DFT results

| Formula | Space group | System | Theory | Remark | Result |
|---|---|---|---|---|---|
| the gas-phase dissociative ionization e⁻ + TiCp2Me2 → TiCpMe2⁺ + Cp + 2 e⁻ | - | - | r2SCAN-D4//ωB97X-D3(BJ) | not checked against measurements | thermochemical threshold energy at 0 K 9.64 eV |
| reaction TiCp(NH)Cl* → Ti(HCl)CpN* on N/Ti-terminated TiN(100) | - | - | optB88-vdW//rev-vdW-DF2 | this method puts whole depositions too far uphill | reaction energy (each species adsorbed separately) 6.48 eV |
| dehydrated amorphous SiO2 with strained, exposed Si sites and 1.4 free OH/nm² | - | C atom (bonded to 2 H and 2 C) of intact adsorbed (2,4-dimethylpentadienyl)(ethylcyclopentadienyl)ruthenium, surface coverage 0.69 nm⁻² | HSE06 ΔSCF on r2SCAN+rVV10 geometries | its lab check passed, but had no case like this; one small patch, and a learned potential made the glass; the surface is metastable, as it has a lower form | core-level C 1s binding energy (from the vacuum level of the adsorbate-free surface, calibrated to one measured line) 292.31 eV |
| InGaZnO4 (amorphous, quench rate = 3 K/ps) | - | Zn atom (bonded to 4 O at 1.88 to 2.01 Å), undefected host, quenched structure no. 8 | r²SCAN | such values missed their lab check; a learned potential made the glass | quadrupole coupling C_Q of ⁶⁷Zn 21.4 MHz; field-gradient asymmetry η 0.89 |
| aqueous [B(OH)3-OH]⁻ | - | before any attack on the bond shown by the dash | ωB97M-V/SMD//B3LYP-D4 | - | B-O Wiberg bond order (bond to the leaving group) 0.77; intrinsic atomic orbital charge on the central B 0.91 e; intrinsic atomic orbital charge on the leaving O -0.86 e; HOMO energy -10.080 eV; LUMO energy (may be a diffuse state) 0.796 eV |
| Hacac/Ir(211) | - | Hacac: acetylacetone (enol) | rev-vdW-DF2 | - | shortest bond from adsorbate C to surface Ir 2.17 Å; shortest bond from adsorbate O to surface Ir 2.08 Å; longest C-C bond length within the adsorbate 1.50 Å; C-O bond length within the adsorbate 1.35 Å |
| MoH2Cp adsorbed on Si-terminated Mo5Si3(110) | - | - | r2SCAN+rVV10//rev-vdW-DF2 | the same calculation in rev-vdW-DF2 missed its lab check | formation energy (against Mo(s), CH4(g) and H2(g)) 4.03 eV |
| Ga(SiCl3)Cl2(g) dissociating to GaCl2(g) and SiCl3(g) | - | - | r2SCAN-D4//ωB97X-D3(BJ) | not checked against measurements | bond dissociation energy at 0 K 2.65 eV |
| Re3N | No. 187 | r2SCAN-relaxed structure | HSE06 + Boltzmann transport with a constant mean free path | not checked against measurements | transverse orbital magnetoresistance Δρ/ρ (averaged over three axes, with field times mean free path at 100 T nm) 0.22 %; transverse orbital magnetoresistance Δρ/ρ (averaged over three axes, with field times mean free path at 1000 T nm) 9.5 %; longitudinal orbital magnetoresistance Δρ/ρ (averaged over three axes, with field times mean free path at 100 T nm) 0.055 %; longitudinal orbital magnetoresistance Δρ/ρ (averaged over three axes, with field times mean free path at 1000 T nm) 2.4 % |
| reaction of H2O with Ge(SiH3)3(SiH2OH) in water to give SiH2(OH)2 and GeH(SiH3)3 | - | 1 M undissociated species in pure water, implicit solvent only | PBE0-D3(BJ)/SMD//B3LYP-D4 | checked against only a few measurements | Gibbs energy of reaction at 25 °C -71.8 kJ/mol |
| interstitial Cu in amorphous Al2SiO5 | - | q = 0, average of the lowest-energy sites of the cells | HSE06 on r2SCAN geometries | not checked against measurements; a learned potential made the glass | solution energy (against a free Cu atom) -0.44 eV |
| CF2C(O)CC(CF3)O(a) → CF3C(O)CC(CF)O(a) + F(a) on the Cu(111) facet | - | - | harmonic transition-state theory on optB88-vdW//rev-vdW-DF2 | the same calculation in rev-vdW-DF2 missed its lab check on barriers | log10 of the forward rate constant in s⁻¹ (200 °C) 5.6; log10 of the forward rate constant in s⁻¹ (300 °C) 7.0; log10 of the forward rate constant in s⁻¹ (400 °C) 7.9; log10 of the backward rate constant in s⁻¹ (300 °C, per site at unit coverages) 6.3 |